Simulation summary

Compound  Symmetry  System  Theory  Remark  Result
cubic Ni$_{3}$Si (trinickel silicide)  Pm$\bar{3}$m  V_Ni–He complex, He adjacent to 8 Ni and 4 Si  RPBE on rescaled r²SCAN geometries  not checked against measurements  binding energy E$_{b}$ between the vacancy and the He interstitial (zero-point vibrations omitted, positive if binding is favourable) 2.90 eV; trapping energy of interstitial helium at the vacancy (positive if trapping is favourable, including r2SCAN zero-point energy) 2.91 eV
tetragonal TiAl$_{3}$ (titanium trialuminide)  I4/mmm  V_Ti–He complex, nearest neighbors of He: 12 Al  r²SCAN+rVV10 on rescaled r²SCAN geometries  not checked against measurements  binding energy E$_{b}$ between the vacancy and the He interstitial (zero-point vibrations omitted, positive if binding is favourable) 2.54 eV; trapping energy of interstitial helium at the vacancy (positive if trapping is favourable, including r2SCAN zero-point energy) 2.56 eV
cubic Ni$_{3}$Al (trinickel aluminide)  Pm$\bar{3}$m  V_Al–He complex, nearest neighbors of He: 12 Ni  r2SCAN meta-GGA  not checked against measurements; run without spin, though r2SCAN would give the crystal moments  binding energy E$_{b}$ between the vacancy and the He interstitial (zero-point vibrations omitted, positive if binding is favourable) 2.74 eV; vacancy trapping energy of interstitial helium with zero-point correction (positive when trapping is favorable) 2.72 eV
cubic Al1 Os1  Pm$\bar{3}$m  V_Os–He complex, He adjacent to 8 Al and 6 Os  r2SCAN meta-GGA  not checked against measurements  binding energy E$_{b}$ between the vacancy and the He interstitial (zero-point vibrations omitted, positive if binding is favourable) 3.41 eV; vacancy trapping energy of interstitial helium with zero-point correction (positive when trapping is favorable) 3.41 eV